compound & space group & case & method & remark & result \\
\hline
individual Si atom on the (110) surface of Ir & - & - & GGA-PBEsol & - & minimum adatom–Ir distance at the TS of the lowest-barrier hop 2.27 Å; adatom z coordinate at the saddle point of the easiest hop, with the clean surface's topmost atom at z = 0 1.07 Å; Bader charge at the transition state of the lowest-barrier hop 1.10 e; size of the adatom's Hirshfeld spin moment at the activated state of the easiest hop 0.00 μB \\
inward migration of F at the Si-terminated t-MoSi2(112) surface & - & 4.8 at./nm² of adsorbed F (4 per simulation cell), surface-to-subsurface migration of the weakest-bound atom between its most stable sites, final depth up to 2.15 Å, others as surface spectators & RPBE on rescaled rev-vdW-DF2 geometries & not checked against measurements; the highest saddle may be that of a move along the surface; the saddle leads to a state with a displaced host atom & overall barrier height excluding zero-point energy 4.91 eV \\
Re & P63/mmc & La on Re's site & r²SCAN & - & q_Bader(La) 0.77 e; μ(La) 0 μB; Ω_rel 11.1 Å3; d_min(La-Re) 2.87 Å \\
Ru(0001) with no preadsorbed species & - & band of the symmetric Ti-Cl stretch of Cl bonded to Ru and Ti (mixed with the Ti-Cl stretch of Cl bonded to two Ru and Ti; Ru-Ti stretch of Ti bonded to three Cl and Ru; one mode per cell) at the reacting site after the step TiCl4 → TiCl3* + Cl*, in-plane cell area of 1.0 nm² & r²SCAN+rVV10 & not checked against measurements; the product may have lower forms & infrared intensity I⊥ (per cell, field perpendicular to the surface plane) 5.6 km/mol \\
cubic boron arsenide & - & arsenic–beryllium defect pair (AsB–BeB), charge -1, atom: Be with 4 As at 2.12 to 2.14 Å, part of the defect & r²SCAN ΔSCF & such values missed their lab check, which had only other elements; one k-point can split like atoms by about 0.3 eV & Be 1s core-level binding energy shift relative to substitutional Be on the B site in charge state -1 0.23 eV \\
Cl-terminated Si(100)-(2×1) (one Cl per dimer atom) & - & etch step (*Si)2(*SiCl)CCl → the surface without it + CCl2(g) (CCl2 leaving, with its neighbour's Cl; C in place of the reacting Si atom), simulation cell of 1.18 nm² & r²SCAN+rVV10 & the saddle covers only part of the step & C-Cl distance at the transition state (a bond that the reaction forms) 1.86 Å; scissile Si–Cl bond length in the transition structure 2.37 Å; C-Si distance at the transition state (a bond that the reaction breaks, shortest of 3) 1.81 Å; C-Si distance at the transition state (a bond that the reaction breaks, longest of 3) 4.01 Å; lower bound on the wavenumber of the unstable (imaginary) mode at the TS 243 cm^-1 \\
beta-silicon nitride & - & boron–carbon defect pair (BSi–CN), N site surrounded by 3 Si atoms averaging 1.73 Å away, m_tot(q = 0) = 0 μB, m_tot(q = -1) = 1 μB & HISS & such values missed their lab check & reorganization energy in charge state 0, from the optimized geometry of charge state -1 0.91 eV; Huang–Rhys factor S for relaxation in charge state 0 from the geometry of charge state -1 14; effective phonon energy at charge 0, 0/-1 configuration coordinate 55 meV; reorganization energy in charge state -1, from the optimized geometry of charge state 0 3.87 eV; Huang–Rhys factor S for relaxation in charge state -1 from the geometry of charge state 0 76; effective phonon energy at charge -1, 0/-1 configuration coordinate 49 meV \\
Ta4N3 & I4/mmm, tetragonal & NaCl-derived structure with ordered structural vacancies & r²SCAN & - & E_form -1.06 eV atom⁻¹ \\
reaction Mo((CH3)3CN)2(N(CH3)2)2* → Mo((CH3)3CN)(N(CH3)2)2* + (CH3)3CN* on Mo(321) precovered with 9.0 NH per nm² & - & in-plane cell area 1.67 nm² & optB88-vdW//rev-vdW-DF2 & the same calculation in rev-vdW-DF2 missed its lab check on clean surfaces' barriers; the barrier may be far too high, as the path may not begin at the reactant's lowest pose; the layer rearranges into a higher form than its reference, and a lower one may exist; the search may have missed a lower arrangement of the layer; DFT didn't follow the whole path & transition-state energy referenced to the vapor-phase reactant 0.18 eV \\
θ-aluminum oxide & - & hafnium–nitrogen defect pair (HfAl–NO), charge -1, spin 1/2, on the Al site with 6 O at a mean 1.93 Å and the O site with 4 Al at a mean 1.93 Å, about Cs symmetry, nucleus: O with 3 Al at 1.78 to 1.83 Å, 3.2 Å from the atom with the most spin & r²SCAN on HSE06 geometries & in a test radical the isotropic part was over 25% off the all-electron value & isotropic hyperfine parameter a for ¹⁷O -111 MHz; ¹⁷O dipolar hyperfine coupling T (A∥ = a_iso + 2T) -10.1 MHz \\
unpassivated (110) face of rutile-structured SnO2 & - & ordered monolayer of the carboxylic acid C5H10O2 (R-COOH → RCOO* + H*, R = butyl, H* on a surface anion) & r²SCAN+rVV10 on rev-vdW-DF2 geometries & not checked against measurements; sensitive to the slab's thickness; a small difference, which magnifies errors; at one density or more, not every molecule is bonded to the surface; at one density or more, protons moved, so the layer isn't quite the equation's product & ΔE_rxn per additional molecule for a coverage change from 3.11 to 4.66 nm⁻² (exothermic if negative) -1.0 eV \\
arsenic dangling bond with three Ga neighbours plus an added H atom, near the interface of a HfO2 on GaAs(110) stack & - & in GaAs, 1.1 Å from interface 2 (lower (110) face of GaAs, against HfO2) & HSE & one site in one model; a lower structure may be missing; the passivant doesn't stay bonded at the defect; the defect moves or rebonds away from this site; its depth differs with its charge; not checked against measurements & detachment energy of hydrogen as a free atom, with the charge state staying at -1 1.54 eV \\
wurtzite AlN & P63mc & Ca on Al's site next to interstitial H, net spin 1 μB at charge -1 and 0 μB at charge -2 & DD-r²SCAN & one charge is never the lowest (negative U); the pair isn't bound at some charges & ε(-/2-) − Ev 3.31 eV; Ec − ε(-/2-) 3.34 eV \\
ordered Hf0.5Zr0.5O2 & Pc, monoclinic & lanthanum–vacancy defect pair (LaZr–VO), polar orthorhombic phase, Hf and Zr in alternate (001) planes, charge +1, on the O site with 2 Zr at 2.04 to 2.16 Å and 1 Hf at 2.13 Å, atom: O with 2 Hf at 2.10 to 2.22 Å, 1 Zr at 2.17 Å and 1 La at 2.45 Å, 2.4 Å from the defect & HSE06 ΔSCF on r²SCAN geometries & such values missed their lab check & O 1s core-level shift relative to the same site in the perfect crystal -0.28 eV; O 1s core-level binding energy shift relative to the average over O sites in the perfect crystal -0.05 eV \\
restructured form of amorphous SiO2 with F & - & one impact of a neutral 25 eV Xe atom, impinging along the normal, aimed 0.1 Å from the highest Si, with the line 0.89 Å from an F atom 0.8 Å over the top and 0.10 Å from an Si atom 0.4 Å under the top, surface at 0 K & RPBE on r²SCAN geometries & not checked against measurements; one trajectory, not a mean; a learned potential made the glass & energy of the relaxed post-impact slab and all outgoing species at rest, relative to the initial slab plus the isolated projectile 4.97 eV \\
ZnTe (F-43m) with Sb on 6.25% of the Te sites (1.1×10²¹ cm⁻³) & - & periodic array of neutral dopants, at the undoped r2SCAN+rVV10 lattice, no spin-orbit coupling & HSE06 on r²SCAN geometries & not checked against measurements; the mass is rough, as the band is strongly mixed & band velocity renormalization v/v_undoped at the Fermi surface (corrected for Brillouin-zone folding) 1.04 \\
amorphous oxide with a metal composition of In:Ga:Zn = 3:1:1 & - & O atom (bonded to 2 In, 1 Ga and 1 Zn at 1.99 to 2.35 Å), non-defective cell, melt-quench realization 7 & HSE06 on r²SCAN geometries & such values missed their lab check; a learned potential made the glass & ¹⁷O quadrupolar coupling constant C_Q 3.26 MHz \\
*HfH(NH)Cl → *HfH(NH) + *Cl on the Hf/N-terminated HfN(100) facet & - & - & harmonic transition-state theory on optB88-vdW//rev-vdW-DF2 & the same calculation in rev-vdW-DF2 missed its lab check on barriers & 200 °C forward rate constant, log10(k/s⁻¹) 3.2; 300 °C forward rate constant, log10(k/s⁻¹) 4.9; 400 °C forward rate constant, log10(k/s⁻¹) 6.1; log10 kb (s⁻¹ per site, unit coverages) at 300 °C 8.3 \\
transition state of the gas-phase reaction CoCp(CO)2 + Si(OH)(OSiH3)3 → Co(OH)(CO)2 + Si(OSiH3)3(cyclo[CHCHCHCHCH]) & - & triplet path; second reactant: a molecular model of a lone silanol; surface modeled: silica & ωB97X-D3(BJ) & another of the model's groups binds in the highest saddle, which may lie too low & total spin population on the atoms of the first reactant 1.92 \\
glassy ZrF4 & - & reaction Zr* + 4 F* + NH3(g) → Zr vacancy + ZrF4(NH3)(g) at a top Zr atom (originally bonded to 6 F), surface area of 1.39 nm² per cell & HSE06-D3(BJ)//r²SCAN+rVV10 & not checked against measurements; one site of one small amorphous model & total reaction energy per atom removed 1.73 eV \\
amorphous In-Ga-Zn oxide (In:Ga:Zn = 1:3:6) & - & O atom (neighbours Ga at 1.78 Å (which has 4 O), Zn at 1.96 Å (3 O), In at 2.12 Å (5 O); 2.52 Å from the defect) at an O vacancy with one H 2.4 Å away (charge -1; as H on metal; the missing O was bonded to 2 In, 1 Ga and 1 Zn; the metals nearest to the vacant site are In at 1.7 Å, Ga at 1.9 Å, Zn at 2.3 Å, In at 2.6 Å and Zn at 3.4 Å) & r²SCAN & such values missed their lab check; a learned potential made the glass; it may ionize in a larger cell; metals trap two of the electrons, and in HSE06 such forms are almost never as stable as charge +1 & ¹⁷O quadrupolar coupling constant C_Q 4.99 MHz; asymmetry parameter η of the electric field gradient tensor 0.67 \\
amorphous HfO2 surface with 6.7 OH groups per nm² & - & band of the bend of OH bonded to two Hf (mixed with the symmetric Hf-O stretch of OH bonded to two Hf; the 5th highest in wavenumber of 5 such; 2 modes per cell) at the reacting site before the step O-H* + MoO2Cl2 → O-MoO2Cl* + HCl, in-plane cell area of 1.2 nm² & r²SCAN+rVV10 & such values missed their lab check in r2SCAN+rVV10; one small patch, and a learned potential made the glass; less sure, as it couples to atoms that were held & harmonic vibrational frequency (intensity-weighted average) 455 cm^-1; harmonic frequency of the deuterated isotopologue (D replacing H) 338 cm^-1 \\
amorphous oxide with a metal composition of In:Ga:Zn = 2:3:1 & - & Ga atom (neighbours O at 1.88, 1.96, 1.97 and 1.98 Å; H at 1.66 Å; nearest metal Zn at 2.91 Å; 1.66 Å from the defect) at an O vacancy holding one H (charge +1; as H on metal; the missing O was bonded to 1 In, 2 Ga and 1 Zn; nearest metals Ga at 2.0 Å, Zn at 2.1 Å, In at 2.3 Å, Ga at 2.4 Å and Ga at 3.4 Å) & HSE06 ΔSCF on r²SCAN geometries & not checked against measurements; a learned potential made the glass; includes a lasting rearrangement of the glass; without the cell's charged background, about 0.2 eV higher per unit of positive charge & Ga 2p XPS binding energy shift vs. the mean over Ga atoms in the defect-free film 0.12 eV \\
the seventh transition state in the aqueous cleavage of the Ge-O bond of Ge(OH)3-OSiH3 (a cluster model of SiGe's oxide) by oxalic acid & - & 3 further explicit waters, etchant at 1 mol/L, associative path; at this point: Ge-O breaks & ωB97M-V/SMD//B3LYP-D4 & - & WBI(Ge–O_leaving) 0.14; IAO charge on the central Ge atom 1.72 e; charge of the departing O atom in the intrinsic atomic orbital basis -0.87 e \\
GaAl3P4 & P-43m & Ba on Ga's site, an ordered alloy & G0W0 from r²SCAN + r²SCAN relaxation energies & not converged with the cell's size; not checked against measurements & ε(+/0) − Ev 0.54 eV; ε(0/-) − Ev 1.10 eV \\
cubic Y2O3 & Ia-3 & Si on Y's site next to a vacancy of O, charge +2, C1 symmetry & RPBE at r²SCAN's lattice & - & average Si–O bond length over 4 bonds to the defect Si 1.698 Å \\
aqueous-phase Si–O bond scission by H3PO4 + H3O⁺ in the SiO2 model cluster SiF3-OSiH3 & - & 1 M pre-complexed etchant, +3 explicit H2O, associative route & ωB97M-V/SMD//B3LYP-D4 & this method missed its lab check; no saddle was found, so a constrained structure stands in for it & third-step (Si–O bond scission) transition-state electronic energy relative to the reactants at infinite separation -3.7 kJ/mol \\
amorphous oxide with a metal composition of In:Ga:Zn = 1:2:1 & - & In atom (with a share of the trapped electrons; neighbours O at 2.14, 2.22, 2.27, 2.42 and 2.45 Å; nearest metal Zn at 3.02 Å; 3.4 Å from the defect) at an O vacancy holding one H (charge -1; as H on metal; the missing O was bonded to 2 In, 1 Ga and 1 Zn; nearest metals Zn at 1.9 Å, In at 2.3 Å, In at 2.3 Å, Ga at 2.5 Å and In at 3.4 Å) & r²SCAN & a learned potential made the glass; it may ionize in a larger cell; metals trap two of the electrons, and in HSE06 such forms are almost never as stable as charge +1 & s-electron gain inside the atomic sphere vs. the same atom with no defect 0.09 \\
amorphous In-Ga-Zn oxide (In:Ga:Zn = 1:1:4) & - & Zn atom (bonded to 4 O; 2.09 Å from the defect) at an O vacancy (charge +2; the missing O was bonded to 1 Ga and 2 Zn; nearest metals Zn at 2.1 Å, Zn at 2.3 Å, Ga at 2.9 Å, Zn at 3.1 Å and Zn at 3.2 Å) & r²SCAN & such values missed their lab check; a learned potential made the glass & ⁶⁷Zn quadrupole coupling constant (C_Q) 29.1 MHz; asymmetry parameter η of the electric field gradient tensor 0.41 \\
Hf at the Mo(110)/β-Si3N4(0001) coincidence interface & - & most energetically favourable site, 1 impurity atom per 1.05 nm², cell matching 15:2, misorientation 19.5°, strain on Si3N4 3.6%/1.5% & r²SCAN & an idealized interface, with no sites tried inside the Si3N4 & r_min(Hf–N) measured from the solute 2.16 Å; r_min(Hf–Mo) measured from the solute 2.79 Å; Q_Bader(Hf solute) 1.56 e; site volume of the Hf solute from Voronoi tessellation 16.5 Å3 \\
In-Ga-O in the amorphous phase (In:Ga at. ratio 1:5) & - & O atom (neighbours Ga at 1.84 Å (which has 4 O), Ga at 1.87 Å (5 O), In at 2.39 Å (6 O)), quenched sample no. 2, free of defects, convolved with a 1 eV broadening function, energies calibrated on the observed peak of ZnO & r²SCAN with a full core hole & such values missed their lab check; a learned potential made the glass & O K-edge XANES onset energy at σ = 0.25 Mb 532.19 eV; centre of gravity of the oxygen K-edge X-ray absorption spectrum over 528–548 eV 538.39 eV; location of the 1st of 2 maxima in the O K-edge absorption cross-section 534.1 eV; O K-edge absorption peak energy (2nd of 2 peaks) 537.6 eV \\
antiparallel bilayer of CdI2-type ZnCl2 on GaS sliding from AbbA BaC to AbbA CbA stacking & - & stacking sequence read from the bottom up, capital letters denote anions, lattice-matched by strain & r²SCAN+rVV10 & not checked against measurements; the shear stress is rough & peak interlayer shear stress (out of AbbA BaC stacking) 263 MPa \\